DFT results

formula, space group, system, functional, remark, result
InAl2As2Bi, Pm, -, DFT (LDA), -, calculated band gap 0.00 eV
Ti2PtPdGa2, P-6m2, at 12 GPa, DFT-r2SCAN, -, density of states within about 0.2 eV of the Fermi level 0.538 states/eV per atom
Pb3Sn2S4Se, R3m, "(0001) biaxial strain, ε = +0.8%", DFT (LDA), -, "energy relative to the unstrained cell 0.849 meV/atom; mean in-plane stress, positive in tension 0.709 GPa"
KScPo2, P6_3/mmc, -, DFT-PBEsol, doubtful, mean electronic relative permittivity 10.46; long-wavelength refractive index (mean over directions) 3.234